First-principles data

[hybrid DFT (HSE06)] P migration along O-Si⁴⁺-O in a-SiO2 (model B, around site 27, Si-O-Si angles 128° and 129°): formation energy referenced to the atom in crystalline Si = 2.97 eV, ΔE of the hop = 1.03 eV, migration energy = 1.03 eV
[PET-MAD (a learned potential)] Ge hopping along Si⁴⁺-O-Si⁴⁺ in amorphous SiO2 with an oxygen vacancy (across 47: Si-O-Si 167°) at +4.0% strain: formation energy referenced to the atom in crystalline Si = 2.70 eV, ΔE of the hop = -0.215 eV
[hybrid DFT (HSE06)] Si migration along O-Si⁴⁺-O at the Si(001)/SiO2 interface (model A, around site 18, Si-O-Si angles 144° and 154°): formation energy referenced to the atom in crystalline Si = 2.92 eV, ΔE of the hop = 1.30 eV, migration energy = 2.01 eV
[PET-MAD (a learned potential)] Si hopping along Si³⁺-O-C(for Si⁴⁺) at a Si(110)/SiO2 interface, model D (across 32: Si-O-Si 178°): formation energy referenced to the atom in crystalline Si = 3.35 eV, ΔE of the hop = -1.48 eV
[HSE06 (CP2K, on relaxed structures)] B hopping along Se(for O)-Si⁴⁺-O at a Si(111)/SiO2 interface, model D (around 27: Si-O-Si 148° and 131°): formation energy referenced to the atom in crystalline Si = 0.871 eV, ΔE of the hop = 1.57 eV
[PET-MAD (a learned potential)] O hopping along Ge(for Si³⁺)-CH2(for O)-Si⁴⁺ at a Si(001)/SiO2 interface, model A (across 1: Si-O-Si 118°): formation energy referenced to the atom in crystalline Si = 1.80 eV, migration energy = 1.01 eV
[PET-MAD (a learned potential)] Pb hopping along Si⁰-Si²⁺-O at a rough Si(001)/SiO2 interface (entry 7: Si-Si 2.40 Å, Si-O-Si 132°) at +4.0% strain: formation energy referenced to the atom in crystalline Si = 2.89 eV, ΔE of the hop = -2.39 eV
[PET-MAD (a learned potential)] interfacial O-Si⁴⁺-O hop of As in Si(111)/SiO2 (model D, site 29, θ(Si-O-Si) = 153°, 148°): formation energy referenced to the atom in crystalline Si = 4.48 eV, ΔE of the hop = -0.420 eV